DFT results

crystal	system	theory	remark	result
atomic O on Ni₂Si(100) (δ phase, axes b < a < c, Ni-terminated) precovered with 13.4 Si per square nanometre	slab cell with a surface area of 1.05 nm²	rev-vdW-DF2	this method missed its lab check on clean surfaces	E_f (vs. H₂O(g), H₂(g)) -1.53 eV; shift in adsorption energy vs. the clean surface (positive if weaker) -1.26 eV
amorphous phase of In-Ga-Zn-O with 10:1:1 cation stoichiometry	nearest metal to an H on metal at an O vacancy holding one H (charge +1)	HSE06 ΔSCF on r2SCAN geometries	not checked against measurements; a learned potential made the glass; without the cell's charged background, about 0.2 eV higher per unit of positive charge; some sites aren't minima in HSE06	mean Ga 2p core-level binding-energy shift over 6 Ga sites (relative to the Ga mean in the defect-free film) 0.19 eV; lowest Ga 2p binding energy shift among 6 Ga sites with respect to the Ga average in the defect-free film -0.04 eV; Ga 2p chemical shift with respect to the average Ga 2p binding energy in the defect-free film, highest of 6 sites where that atom is gallium 0.73 eV
ferroelectric orthorhombic hafnia	Al–Ta defect pair (Al_Hf–Ta_Hf), charge -1, spin 1/2, about C1 symmetry, nucleus: Ta with 7 O at 1.97 to 2.33 Å, part of the defect and with the most spin	DD-PBE0 on HSE06 geometries	transition-metal guests' couplings missed their lab check; the electron may be partly the host's own; the orbital term is left out, and may be large; the isotropic part lacks core polarization	axial component b of the ¹⁸¹Ta hyperfine tensor (A∥ = A_iso + 2b) -78.5 MHz
amorphous In-Ga-Zn oxide (In:Ga:Zn = 2:1:2)	In atom (bonded to 6 O at 2.10 to 2.24 Å), defect-free, quenched sample 5	LAK on r2SCAN geometries	such values missed their lab check, which had only other elements; a learned potential made the glass	¹¹⁵In nuclear quadrupole coupling constant (C_Q) 133 MHz
c-indium(III) oxide	Si–O defect pair (Si_In–Oᵢ), charge +2, C1 symmetry, local vibrational mode: the 3rd highest of 5	r2SCAN	-	fractional contribution to the kinetic energy of the mode from one oxygen atom located 1.77 Å from the defect silicon 0.35; fractional contribution to the kinetic energy of the mode from one oxygen atom located 1.78 Å from the defect silicon 0.21; KE(defect Si)/KE(mode) 0.18; KE(defect O)/KE(mode) 0.05; fractional contribution to the kinetic energy of the mode from one oxygen atom located 1.91 Å from the defect silicon 0.05; fractional contribution to the kinetic energy of the mode from one oxygen atom located 1.93 Å from the defect silicon 0.04
Pd_Al in γ-TiAl(110) (Al termination, depth 2.7 Å)	(hkl) based on the 4-atom cell	r2SCAN+rVV10 on rescaled rev-vdW-DF2 geometries	the same calculation in rev-vdW-DF2 missed its lab check on pure metals; the slab may have a lower magnetic state	formation energy of substitutional Pd on the Al site (referenced to the elemental solids) -0.31 eV; segregation energy relative to the equivalent site 5.5 Å below the surface (negative if this site is favored) -0.11 eV
2-atom Pt cluster on the bare TiC(100) surface	putative global minimum, unreacted with the surface	r2SCAN+rVV10	this method missed its lab check	average adatom–adatom binding energy per atom of the cluster, isolated-adatom reference (positive = attractive) 0.28 eV; ΔE for detaching one adatom to infinite separation on the surface 0.56 eV; E/atom above the bulk metal 0.98 eV; average energy per atom needed to remove all atoms of the cluster from the surface to vacuum as free atoms 5.13 eV
indium nitride (InN)	In-site Cd, atoms exchanged with reservoirs of the pure elements	HSE06	an unsure finite-size correction; not converged with the cell's size; not checked against measurements	formation energy ΔE_f with the Fermi level at the center of the bandgap 2.61 eV; energetically most favorable charge state, Fermi level halfway between VBM and CBM 0.00 e; defect formation energy of the 0 charge state for E_F at the valence band edge 2.61 eV
amorphous In-Ga-Zn oxide (In:Ga:Zn = 1:3:6)	Zn atom (with a share of the trapped electrons; neighbours O at 2.01, 2.04 and 2.08 Å; nearest metal Zn at 2.66 Å; 1.73 Å from the defect) at an O vacancy (charge 0; the missing O was bonded to 1 Ga and 3 Zn; nearest metals Zn at 1.7 Å, Zn at 1.7 Å, Zn at 1.9 Å, Ga at 2.1 Å and Ga at 3.3 Å)	LAK ΔSCF on r2SCAN geometries	not checked against measurements; a learned potential made the glass	E_B(Zn 2p) − ⟨E_B(Zn 2p, defect-free film)⟩ -0.07 eV
anatase TiO₂ co-doped with 1 Ga and 1 Sb on Ti sites per 16 formula units	lowest-energy arrangement found, σ = 0, space group Pm, anatase reference axes with a ≤ b, monodomain at 0 K, constant strain	r2SCAN+rVV10 with PBEsol's Born charges and ε∞	this method missed its lab check	large-signal permittivity along b over ±1 MV/cm 50.1; change in b-axis polarization from 0 to 1 MV/cm, for the stiffer sign of the field 4.34 μC/cm2; volumetric capacitive energy density at 1 MV cm⁻¹ along b, for the field sign giving the smaller induced polarization 2.16 J/cm³; ΔP_b from 0 to 1 MV/cm (E ∥ b, softer sense) 4.36 μC/cm2; stored energy density ∫E dP from 0 to 1 MV/cm along b, on the softer side of the P–E curve 2.18 J/cm³
antipolar orthorhombic (Pbca) ZrO₂ co-doped with 6.25 cat.% Sr and 12.5 cat.% Ta	zero pressure, one Zr₂₆Ta₄Sr₂O₆₄ SQS	r2SCAN+rVV10	-	average QTAIM atomic charge of Ta 3.03 e; average QTAIM atomic charge of Zr 2.69 e; average QTAIM atomic charge of Sr 1.59 e; average QTAIM atomic charge of O -1.33 e
Si(110), with one H on each top Si atom, then modified (added H: 3.2 per nm²)	recoil ejection of SiH3 from the surface, kick along the outward normal to the group SiH3 as a whole, which has 1 Si-Si bond to the surface and whose Si lies 0.91 Å below the highest atom, 1.25 nm² cell at 0 K	PBEsol on r2SCAN geometries	the same calculation in r2SCAN missed its lab check on differences between elements' cohesive energies	energy cost of removing a neutral SiH₃ group with both fragment and surface held rigid 3.04 eV